First-principles data

* loss of F⁻ from YFCl₂ on gas-phase electron attachment to leave neutral YCl₂: B2GP-PLYP-D3(BJ)//ωB97X-D3(BJ) (remark: not checked against measurements) thermochemical threshold energy at 0 K 3.35 eV
* gas-phase ion-pair formation e⁻ + Ru(PhEt)(chd) → Ru(PhEt)⁻ + chd⁺ + e⁻, PhEt: ethylbenzene, chd: 1,3-cyclohexadiene: PBE0-D3(BJ)//ωB97X-D3(BJ) (remark: not checked against measurements) thermochemical threshold energy at 0 K 10.94 eV
* e + WHF → H + WF+ + 2e (dissociative ionization, gas phase): B2GP-PLYP-D3(BJ)//ωB97X-D3(BJ) (remark: not checked against measurements) thermochemical threshold energy at 0 K 11.00 eV
* gas-phase dissociative electron attachment e⁻ + 4-CF3C6H4NH2 → C7H5F3N (SMILES [NH]c1ccc(C(F)(F)F)cc1) + H⁻, parent molecule: 4-(trifluoromethyl)aniline: B2GP-PLYP-D3(BJ)//ωB97X-D3(BJ) (remark: not checked against measurements; spin-contaminated) thermochemical threshold energy at 0 K 3.59 eV
* gas-phase electron-impact dissociative ionization e + WCl₅(OH) → WCl₅⁺ + OH + 2e: ωB97M-V//ωB97X-D3(BJ) (remark: not checked against measurements) thermochemical threshold energy at 0 K 11.51 eV
* the gas-phase dissociative ionization e⁻ + SiMe2(vinyl) → SiMe(vinyl) + CH3⁺ + 2 e⁻: CCSD(T)//ωB97X-D3(BJ) (remark: not checked against measurements) thermochemical threshold energy at 0 K 12.39 eV
* gas-phase dissociative ionization e⁻ + GaH2(NMe3) → GaH2 + NMe3⁺ + 2 e⁻: ωB97M-V//ωB97X-D3(BJ) (remark: not checked against measurements) thermochemical threshold energy at 0 K 8.61 eV
* gas-phase dissociative ionization e⁻ + SiEt2Cl2 → SiEtCl2 + C2H5⁺ + 2 e⁻: r²SCAN-D4//ωB97X-D3(BJ) (remark: not checked against measurements) thermochemical threshold energy at 0 K 11.73 eV
* the gas-phase dissociative ionization e⁻ + CH2C≡CH → CHCCH + H⁺ + 2 e⁻, parent molecule: propargyl radical: CCSD(T)//ωB97X-D3(BJ) (remark: not checked against measurements) thermochemical threshold energy at 0 K 17.75 eV
* the gas-phase dissociative ionization e⁻ + AlMe3(OMe2) → AlMe3 + Me2O⁺ + 2 e⁻: r²SCAN-D4//ωB97X-D3(BJ) (remark: not checked against measurements) thermochemical threshold energy at 0 K 10.30 eV
* the gas-phase dissociative ionization e⁻ + GeCl3(OPh) → GeCl2(OPh)⁺ + Cl + 2 e⁻: r²SCAN-D4//ωB97X-D3(BJ) (remark: not checked against measurements) thermochemical threshold energy at 0 K 11.78 eV
* the gas-phase dissociative electron attachment e⁻ + Zr(OMe)3(SMe) → Zr(OMe)2(SMe) + OCH3⁻: PBE0-D3(BJ)//ωB97X-D3(BJ) (remark: not checked against measurements) thermochemical threshold energy at 0 K 3.34 eV